## monoclinic HfO₂ in P2₁/c, #14, complex formed by hafnium-site silicon and hafnium-site calcium
HSE06 results
remark: the host may rearrange around Ca_Hf–Si_Hf(+1); a lower state of Ca_Hf–Si_Hf(+1) may be missing; the host may rearrange around Ca_Hf(0)
complex binding energy (energy cost of separating the pair) for Fermi level at the host's own trapped hole's level: 1.27 eV